- MnSnSe4 in P2/m, spins 90° spiral: hybrid DFT (HSE06) magnetic moment 0.00 μB/atom
- RuNdBa2O6 in Fm-3m: DFT (PBEsol) (remark: doubtful: the run may have ended in a false, metastable or unconverged electronic or spin state) magnetic moment 0.14 μB/atom
- Pd7Mn3 in C2/m, ferromagnetic (010) sheets with alternating magnetization: DFT (PBEsol) magnetic moment 0.00 μB/atom
- Co2Ni3Pd3 in P2/m, +2% uniaxial strain along [010]: DFT (PBEsol) magnetic moment 0.82 μB/atom